First-principles data

Mn-doped InGaZnO4 (R3m, 11.1% of Zn sites substituted, 1.4×10²¹ cm⁻³), crystal with separate Ga and Zn layers, neutral dopants in a periodic supercell, undoped r2SCAN lattice parameters, without SOC / DFT (r2SCAN) (remark: not checked against measurements; the valence band edge is ill-defined) / calculated mean energy of the 2nd-lowest majority-channel Mn d in-gap level relative to the valence band top: 1.20 eV / calculated bottom of the second-lowest majority-spin Mn d level in the gap (above the valence band edge): 1.15 eV / calculated top of the second-lowest majority-spin Mn d level in the gap (above the valence band edge): 1.25 eV / occupation of the second-lowest majority-spin Mn d level in the band gap: 100 % / share on Mn of the second-lowest majority-spin Mn d level in the gap: 69 %